## SmRu<sub>2</sub>Ge<sub>2</sub> (I4/mmm), (001)-oriented surface, half a layer of Sm termination above Ge
DFT (r2SCAN) results
outward shift δz of outer Sm atoms with respect to mid-slab: -0.52 Å

## Ca<sub>5</sub>P<sub>8</sub> (C2/m), self-localized hole
DFT (r2SCAN) results
remark: no self-trapped carrier was found
trapping energy: 0.00 eV

## AgPbAsS3 (P21/c), Tl on Pb's site, in the growth that favours it most
r²SCAN with HSE06 band edges results
formation energy ΔE<sub>f</sub> with the Fermi level at the center of the bandgap: -0.04 eV

## 6H-perovskite Ba<sub>3</sub>MgSb<sub>2</sub>O<sub>9</sub>, missing Mg atom
r²SCAN with HSE06 band edges results
double acceptor level (1-/2-) above E<sub>v</sub>: 1.11 eV
double acceptor level (1-/2-) below E<sub>c</sub>: 3.70 eV